crystal	symmetry	system	functional	remark	result
gaseous ZnMe2(SMe2)	-	name: (dimethyl sulfide)dimethylzinc	binary-encounter-Bethe (BEB) theory on G0W0 levels//ωB97X-D3(BJ)	not checked against measurements	Maxwellian electron-impact ionization rate coefficient at T_e = 2 eV 6.3e-16 m³/s; Maxwellian electron-impact ionization rate coefficient at T_e = 3 eV 4.6e-15 m³/s; Maxwellian electron-impact ionization rate coefficient at T_e = 5 eV 2.8e-14 m³/s; Maxwellian electron-impact ionization rate coefficient at T_e = 10 eV 1.4e-13 m³/s
bare RuO2(110)	-	ordered monolayer of the carboxylic acid C7H6O2 (R-COOH → RCOO* + H*, R = phenyl, H* on a surface anion), 2.55 molecules per nm², 1 per cell	rev-vdW-DF2	this kind of calculation missed its lab check; r2SCAN+rVV10's magnetism here may be an artefact; such changes were mostly too negative; without spin, though the layer may be magnetic	WF shift vs. uncoated substrate -1.38 eV
ordered Mg₀.₁₂₅Zn₀.₈₇₅Se	F-43m	rhodium-on-zinc substitution, atomically ordered alloy, substitution at the 4b Wyckoff site, 4 neighbouring Se atoms, average site–Se distance 2.47 Å	r²SCAN with HSE06 band edges	such peaks were too low in GaN	emission peak energy for radiative electron capture in charge state +1 1.75 eV
Ge(111) with a single hydrogen atom chemisorbed on each first-layer germanium atom	-	etch step (*Ge)SiH2(OH) + HF(g) + H2O(g) → *GeH + H2O(g) + SiH2F(OH)(g) (HF breaking the last Si-Ge back bond, with H2O as the proton's relay), 1.25 nm² surface cell	rev-vdW-DF2//r²SCAN+rVV10	r2SCAN+rVV10 missed its lab check on barriers	intrinsic activation barrier (referenced to the adsorbed reactants) 0.90 eV; transition-state energy relative to the separated reactants -0.02 eV; reverse barrier from the adsorbed products 1.37 eV
β-Si3N4(0001) with 6.0 NH2 and 6.0 NH per nm²	-	etch step (*N)2(*NH)Si(OH) + H2O(g) + H2O(g) → (*N)(*NH)Si(OH)2 + *NH + H2O(g) (H2O breaking the Si-N back bond (to *N), with a second H2O as the proton's relay), 1.50 nm² cell	transition-state theory on HSE06-D3(BJ)//r²SCAN+rVV10	r2SCAN+rVV10 missed its lab check on barriers; a lower path may exist	log10(k/s⁻¹) for barrier crossing from the adsorbed state at 25 °C -25.4; log10(k/s⁻¹) for barrier crossing from the adsorbed state at 250 °C -9.6; log10(k/s⁻¹) for barrier crossing from the adsorbed state at 600 °C -1.1
bare Co(0001)	-	F atom (in CF; bonded to C) of reacted CF2 (split into CF (on Co) and F (on Co)), coverage 1.19 per nm²	r²SCAN on r²SCAN+rVV10 geometries	other products may be lower	ground-state Bader charge of F -0.64 e; Bader charge of F with the core hole (hole charge included) 0.01 e; core-hole-induced increase in the adsorbate's Bader electron count (overestimates CT) 0.86
substitutional In on the As site near the In-terminated InAs(001) surface covered with HfO₂	-	IF 1, upper cation-terminated (001) InAs face against HfO₂, depth 8.2 Å in InAs, NN: 4 In	HISS	one site in one model; the same calculation in HSE06 missed its lab check	effective U for charge state 0 0.34 eV; effective U for charge state -1 0.35 eV
MgAl₂O₄ in non-crystalline form	-	reaction Al-O + HF → Al-F + H-O of one molecule with one Al-O bond, avg. over 3 typical bond sites	r²SCAN on r²SCAN+rVV10 geometries	the same calculation in r2SCAN+rVV10 missed its lab check on reaction energies; a learned potential made the glass; the search is unsure in glasses with a metal; many such bonds gave no path; at some sites the attacked bond doesn't fully break; at some sites it includes a lasting rearrangement of the glass	E(product) − E(empty glass) − E(free molecule) -0.29 eV
clean (100) surface of TiN	-	surface Ti atom (bonded to 5 N, and to O of the adsorbate; level with the adsorbate-free surface's top heavy atom) beside intact adsorbed WOCl4, θ = 0.86 nm⁻²	r²SCAN+rVV10	-	min. Ti-N bond distance 2.10 Å; longest Ti–N bond length 2.15 Å; r(Ti_surf–O_ads) 2.03 Å
Si	-	complex of gold at a substitutional site and antimony at a substitutional site, charge 0, spin 1, about C3v symmetry, nucleus: Si with 4 Si at 2.35 to 2.37 Å, 3.83 Å from the atom with the most spin, mean of 6 alike	PBEsol on HSE06 geometries	the ground state is unsure	net unpaired spin inside the atomic Voronoi polyhedron 0.042 electrons
Cu(110) (clean surface)	-	ordered monolayer of the amine C8H19N (R-NH2 → RNH2*, R = octyl)	r²SCAN+rVV10 on rev-vdW-DF2 geometries	not checked against measurements; a thicker slab binds a little more weakly; a small difference, which magnifies errors	differential reaction energy per molecule from 3.72 to 4.46 molecules/nm² (negative = favorable) -1.0 eV; differential reaction energy per molecule from 4.46 to 5.58 molecules/nm² (negative = favorable) -1.2 eV
amorphous SiO₂ slab bearing 4.1 OH per square nanometer of surface	-	band of the O-H stretch of weakly hydrogen-bonded OH bonded to Si (one mode per cell) at the reacting site before the step O-H* + O-HfI3* → (O)2HfI2* + HI (earlier: HfI4 binds at O-H and loses I as HI), cell area 1.5 nm²	r²SCAN+rVV10	such values missed their lab check in r2SCAN+rVV10; one small patch, and a learned potential made the glass	harmonic normal-mode frequency 3652 cm⁻¹; harmonic frequency with H replaced by D 2660 cm⁻¹
amorphous In-Ga oxide (In:Ga = 3:1)	-	O atom (bonded to 4 In at 2.09 to 2.33 Å), defect-free, quenched sample 7	r²SCAN	such values missed their lab check; a learned potential made the glass	NQCC C_Q for ¹⁷O -2.31 MHz; electric field gradient asymmetry parameter 0.61
gaseous SiF3(NH3)	-	name: amminetrifluorosilicon	binary-encounter-Bethe (BEB) theory on G0W0 levels//ωB97X-D3(BJ)	not checked against measurements	electron-impact total ionization cross section (TICS) at 70 eV 8.97 Å²; electron-impact total ionization cross section (TICS) at 100 eV 9.30 Å²; electron-impact total ionization cross section (TICS) at 200 eV 8.14 Å²; electron-impact total ionization cross section (TICS) at 500 eV 5.18 Å²; electron-impact total ionization cross section (TICS) at 1000 eV 3.25 Å²
O vacancy in the interfacial region of orthorhombic Hf₀.₅Zr₀.₅O₂(100) on amorphous SiO₂	-	1.8 Å from interface 1, on the orthorhombic Hf₀.₅Zr₀.₅O₂ side	r²SCAN	one site in one model; shallow levels aren't counted; the defect moves or rebonds away from this site	favored charge state at E_F = E_V of orthorhombic Hf₀.₅Zr₀.₅O₂ 2 e; stable charge state with the Fermi level at the CBM of orthorhombic Hf₀.₅Zr₀.₅O₂ -2 e
Ag(111) (clean surface)	-	ordered monolayer of C6H6O (R-OH → RO* + ½ H2, R = phenyl)	optB88-vdW on rev-vdW-DF2 geometries	not checked against measurements; a small difference, which magnifies errors	differential reaction energy per molecule from 3.47 to 3.97 molecules/nm² (negative = favorable) -0.9 eV; differential reaction energy per molecule from 3.97 to 4.63 molecules/nm² (negative = favorable) -0.7 eV
hydroxylated monoclinic HfO₂(-111) slab carrying 2.3 bridging and 2.3 terminal OH groups per square nanometer	-	band of the Hf-Cl stretch of Cl bonded to Hf (2 modes per cell) at the reacting site after the step O-HfCl3* + H2O → O-HfCl2(OH)* + HCl (earlier: HfCl4 binds at O-H and loses Cl as HCl), cell area 1.3 nm²	GGA-PBEsol	such values missed their lab check in r2SCAN+rVV10; the product may have lower forms; less sure, as it couples to atoms that were held	harmonic vibrational frequency (intensity-weighted average) 352 cm⁻¹
BiSbTe3	P2/m	Sc on Bi's site, an ordered alloy	DD-RSH-CAM	this method missed its lab check	only stable charge state q 0.00 e
initially bare Al(111), then modified (added O: 21.8 per nm²)	-	recoil ejection of AlO from the surface, kick along the outward normal to the group AlO as a whole with ligands that it shared with its neighbours, which has 4 Al-Al, 3 Al-O and 2 O-Al bonds to the surface and whose Al lies 0.66 Å below the highest atom, 0.83 nm² cell at 0 K, one trajectory after a recoil of 15.28 eV	r²SCAN molecular dynamics	-	AlO height at 6.63 fs relative to its initial position 0.540 Å; AlO height at 13.69 fs relative to its initial position 1.07 Å; AlO height at 20.09 fs relative to its initial position 1.50 Å; AlO height at 28.7 fs relative to its initial position 2.01 Å; AlO height at 39.49 fs relative to its initial position 2.55 Å; AlO height at 50.92 fs relative to its initial position 3.01 Å
splitting of surface-bound SiH₂Cl₂ into adsorbed SiHCl₂ and one hydrogen adatom on the silicon-terminated (110) face of Mo₃Si precovered with 8.9 chlorine atoms per square nanometer	-	surface cell area 1.35 nm²	RPBE//rev-vdW-DF2	the barrier may be too low, as DFT didn't follow the whole path	TS energy vs. gas-phase reactant 3.15 eV
TaN	P-6m2	cleavage through a sheet of Re on Ta sites in the (10-10) plane, WC-type structure, 2.95 Re per nm² or 1 per 4 primitive cells of the plane, neutral cell, cut between atomic planes 1.70 Å apart, with N outermost on one side and Ta on the other	PBEsol on rescaled r²SCAN geometries	not checked against measurements; may be of another magnetic state; the clean faces are a reconstruction, which may need heat to form	segregation energy per Re atom from the bulk to the relaxed fracture surface (negative for an embrittler) -0.90 eV; relative change in relaxed work of separation with respect to the pure crystal -10.3 %; relaxed W_sep (total for the two surfaces) 3.77 J/m2
In-Zn-O in the amorphous phase (In:Zn at. ratio 5:1)	-	In atom (bonded to 6 O at 2.11 to 2.19 Å), sample 5, generated by quenching, no defect introduced	r²SCAN	such values missed their lab check, which had only other elements; a learned potential made the glass	¹¹⁵In nuclear quadrupole coupling constant (C_Q) 98 MHz; electric field gradient asymmetry parameter 0.46
vacancy-compensated Ga-doped ZrO₂ in the antipolar Pbca structure, 6.25% Ga on cation sites, 1.56% V_O on O sites	-	Zr₃₀Ga₂O₆₃ SQS supercell, one configuration, matched to the polar phase's (001) plane at +2% biaxial strain, own lowest-energy orientation	r²SCAN+rVV10	not checked against measurements	energy relative to the polar orthorhombic Pca2_1 film 2.2 meV per formula unit
the reaction CH3C(CH)O* → CH2C(CH)O* + H* on Al/Ru-terminated RuAl(110)	-	-	RPBE//rev-vdW-DF2	-	forward activation barrier from the adsorbed reactant 0.77 eV
FE-phase HfO₂ (Pca21) with [Y] = 12.5% of cation sites, compensating [V_O] = 3.12% of O sites and the dopants filling consecutive cation c-planes one by one	-	stress: 0, cell: Hf₂₈Y₄O₆₂, polarization switching: homogeneous, path: via tetragonal	r²SCAN	a more distorted form of the stress-free polar phase is lower	switched charge density along c divided by two (P_s) 39.9 μC/cm2
substitutional Se on one S site with an adjacent S vacancy on the opposite side of free-standing monolayer 2H-MoS₂	-	-	r²SCAN+rVV10 + SOC	such values missed their lab check	transition level ε(0/−1) measured from the VBM 1.52 eV; transition level ε(0/−1) measured down from the CBM 0.21 eV; CTL (0/-1) w.r.t. vacuum -4.60 eV
gas-phase formation of SiH₂ISCH₃ and HI from SiH₂I₂ and CH₃SH by protonolysis	-	-	transition-state theory with Eckart tunneling on r²SCAN-D4//ωB97X-D3(BJ)	the same calculation in ωB97M-V missed its lab check on rates; part of the path wasn't followed, so the barrier may be higher	log10(k_∞/cm³ molecule⁻¹ s⁻¹) at 100 °C -22.2; log10(k_∞/cm³ molecule⁻¹ s⁻¹) at 200 °C -20.5; log10(k_∞/cm³ molecule⁻¹ s⁻¹) at 300 °C -19.4; log10(k_∞/cm³ molecule⁻¹ s⁻¹) at 400 °C -18.6
Sb diffusion in bulk hcp Ru	-	-	r²SCAN	this method missed its lab check	diffusion activation energy Q, including any defect formation 4.74 eV
Ag at the Σ17 (530)[001] symmetric tilt grain boundary in bcc Mo	-	1.15 solute atoms per nm²	RPBE	the same calculation in r2SCAN missed its lab check	energy change on moving the solute from its most stable bulk Mo site to the most stable segregation site (negative if bound) -0.85 eV
hydroxylated anatase TiO2(001), with 4.7 terminal OH per nm²	-	Ti atom (in Br2HOTi; bonded to O and 2 Br, and to 2 O of the surface) of the adsorbed product of the step O-TiBr3* + H2O → O-TiBr2(OH)* + HBr (earlier: TiBr4 binds at O-H and loses Br as HBr), coverage 0.78 per nm²	r²SCAN ΔSCF on r²SCAN+rVV10 geometries	not checked against measurements; the real surface's full reconstruction is left out; the product may have lower forms; less sure for a transition metal in a compound	XPS chemical shift of Ti 2p3/2 vs. Ti bonded to 4 Br in TiBr₄(g) -1.26 eV; initial-state part of BE(Ti 2p3/2) − BE(2p3/2 of Ti bonded to 4 Br in TiBr₄ gas) -0.38 eV; Ti 2p3/2 BE shift due to final-state effects, referenced to Ti with 4 bonded Br neighbors in TiBr₄ vapor -0.88 eV
hexagonal BN	-	complex of an oxygen-on-nitrogen substitution and interstitial hydrogen, at the measured lattice, charge 0, atom: B with 1 H at 1.19 Å, 2 N at 1.49 Å and 1 O at 1.72 Å, 1.2 Å from the defect	r²SCAN ΔSCF	such values missed their lab check, which had only other elements	change in boron 1s binding energy from its perfect-crystal value -0.30 eV; B 1s BE shift due to initial-state effects, relative to the perfect lattice -0.34 eV; core-hole screening component of the boron 1s XPS chemical shift vs. the defect-free crystal 0.04 eV
Gd_Hf–V_O pair at the 180° domain wall lying in the (100) plane of the polar o-phase (Pca2₁) of HfO₂	-	reversed-tetragonal wall with registered polar layers, Q = +1, defect parts at (0, 0, 0) and (0.25, -0.25, 0.25) in the non-polar parent's cell, O on a 3-fold site, one defect per 51 Å² of domain wall	r²SCAN+rVV10	-	distance from Gd to its nearest bonded neighbour at the lowest-energy domain-wall site 2.16 Å; QTAIM (Bader) net charge of Gd at its lowest-energy position at the domain wall 2.19 e; min. Gd bond length (preferred domain) 2.13 Å; net Bader charge of Gd in the lower-energy domain 2.17 e